DFT results

## orthorhombic NbRhPt₃ intermetallic in Cmcm
PBEsol results
density of states within about 0.2 eV of the Fermi level: 0.806 states/eV per atom
shear modulus (Hill average): 118.9 GPa
Young's modulus (Hill average): 312.6 GPa
Poisson's ratio (Hill average): 0.314
longitudinal speed of sound in a polycrystal: 5.039 km/s
transverse speed of sound in a polycrystal: 2.623 km/s

## triclinic titanium tantalum molybdenum carbide Ti₂TaMoC₃ in P1̄
HSE06 results
density of states within about 0.4 eV of the Fermi level: 0.324 states/eV per atom
energy of mixing from Ti2Ta2C3 and Ti2Mo2C3 in the C2/m structure: 10.01 meV/atom